DFT results

BaLaTi2N5 (space group P4/mmm) by DFT (r2SCAN) → density of states within about 0.2 eV of the Fermi level 0.587 states/eV per atom
Ti2PSb (space group P63/mmc), uniaxially strained by -1% along [11-20] by HSE12s → density of states within about 0.2 eV of the Fermi level 0.279 states/eV per atom, energy relative to the unstrained cell 0.796 meV/atom, uniaxial stress, positive in tension -1.489 GPa